First-principles data

compound & system & method & remark & result \\
\hline
aqueous oxidation of the Si-Si bond of SiF3-SiH2PH2 (a cluster model of phosphorus-doped silicon) by H2O2 & multistep oxidation in 1 M etchant with 3 extra explicit solvent waters & DLPNO-CCSD(T)/CBS//B3LYP-D4 plus ωB97M-V/SMD solvation & this method missed its lab check & reactant-complex free energy at 25 °C, referenced to the free reactants 28.9 kJ/mol; free energy of the Si–O bond-forming transition state TS1 relative to the isolated reactants at 25 °C 46.2 kJ/mol; free energy of intermediate 1 (adduct) at 25 °C with respect to the separated reactants 44.0 kJ/mol; free energy of intermediate 2 (an adduct) with respect to the isolated reactants at 25 °C 48.8 kJ/mol; TS3 Gibbs energy relative to the separated reactants at 25 °C (Si-O formation, Si-Si rupture, O-O rupture, H transfer) 60.4 kJ/mol; Gibbs energy ΔG of the post-reactive complex relative to the reactants at infinite separation (25 °C) -516.6 kJ/mol \\
Si–O bond cleavage in Si(OH)3-OAs(OH)2 (a cluster model of As-doped oxide) by H2PO4⁻ in aqueous solution & plus 3 explicit H2O, etchant conc. 1 M, proceeding associatively & ωB97M-V/SMD//B3LYP-D4 & this method missed its lab check & reactant-complex free energy at 25 °C, referenced to the free reactants 5.0 kJ/mol; free energy of the Si–O bond-forming transition state TS1 relative to the isolated reactants at 25 °C 41.8 kJ/mol; Gibbs free energy of the intermediate (adduct) relative to the separated reactants at 25 °C 33.4 kJ/mol; G_rel of transition state 2 (H transfer and Si–O bond rupture, 25 °C, zero at the isolated reactants) 56.7 kJ/mol; Gibbs energy ΔG of the post-reactive complex relative to the reactants at infinite separation (25 °C) 1.2 kJ/mol \\
wet-etch reaction in which aqueous OH⁻ breaks the Si-Si bond of silicon modeled as a SiF3-SiH2SiH3 cluster & plus 3 explicit H2O, etchant conc. 1 M, proceeding associatively & r2SCAN-D4/SMD//B3LYP-D4 & this method missed its lab check & reactant-complex free energy at 25 °C, referenced to the free reactants 33.4 kJ/mol; free energy of intermediate 1 (adduct) at 25 °C with respect to the separated reactants 5.1 kJ/mol; free energy of intermediate 2 (an adduct) with respect to the isolated reactants at 25 °C -69.9 kJ/mol; Gibbs energy of the third transition state relative to the separated reactants, Si-Si breaks, 25 °C -10.5 kJ/mol; free energy of the third intermediate, with the bond cleaved and a new group attached to the centre, with respect to the isolated reactants at 25 °C -30.0 kJ/mol; relative Gibbs energy of TS4 (2 H transfers, 25 °C, separated reactants taken as zero) -29.1 kJ/mol \\
acidic hydrolytic cleavage of the Ge-Ge linkage in the Ge cluster model GeH(GeH3)2-GeH3 with aqueous H3O⁺ & with 3 extra water molecules treated explicitly, 1 mol L⁻¹ etchant, via a dissociative pathway & ωB97M-V/C-PCM//B3LYP-D4 & this method missed its lab check & reactant-complex free energy at 25 °C, referenced to the free reactants 56.2 kJ/mol; Gibbs energy of the first transition state relative to the separated reactants (Ge-Ge breaks and H transfer, 25 °C) 210.7 kJ/mol; ΔG(intermediate) vs. separated reactants (bond broken, site left vacant, 25 °C) 183.0 kJ/mol; Gibbs energy ΔG of the post-reactive complex relative to the reactants at infinite separation (25 °C) 69.1 kJ/mol \\